DFT results

PBEsol predicts that the point defect Se(Te) in NaLiTe (space group Pnma) (1 in 8) has an a-axis length of 7.574 angstrom, a cell length b of 4.521 angstrom, a unit-cell edge length c of 8.208 angstrom, an average distance from the dopant site to its 9 nearest neighbors of 2.932 angstrom and a change in average atomic volume of -2.425 %.
r2SCAN+SOC gives Au substituting for Ru in Nb6MoRu (space group I4/mmm) (1 in 4) a substitution energy E_sub of 0.9 eV.
HSE06 gives the neutral point defect Mgᵢ in SrMg₈Zn₄ (space group C2/m) (26-atom cell, from the pure elements) (remark: doubtful: it includes the strain energy of another functional's geometry) a ΔEf of 1.6 eV.
r²SCAN gives the point defect Bi(Ca) in Ca₂CuO₃ (space group Immm) (1 in 10) an a-axis length of 3.259 angstrom, a cell length b of 3.794 angstrom, a unit-cell edge length c of 12.24 angstrom, an average distance from the dopant site to its 7 nearest neighbors of 2.466 angstrom and a change in average atomic volume of 1.806 %.
vdW-DF-cx predicts that a sheet of SrTl2O2 (space group R-3m) (1 layer) has an ionization potential of 5.0 eV.
AM05 predicts that the point defect Si(N) in anti-ReO3 Cu₃N (11.1% Si) (remark: doubtful: the moment doesn't fit the electron count, so bands are partly filled on this k-mesh) has a calculated HOMO-LUMO energy gap ΔEHL of 0.000 eV.
MACE-MPA-0 (machine-learned potential) predicts that a neutral Cl vacancy in Sn2F3Cl (space group P213) (24-atom cell, from the pure elements) has a ΔEf of 2.1 eV.
r²SCAN predicts that Ca₂GaAl (space group Cmcm) has an a-axis length of 9.267 angstrom, a cell length b of 7.653 angstrom and a unit-cell edge length c of 5.545 angstrom.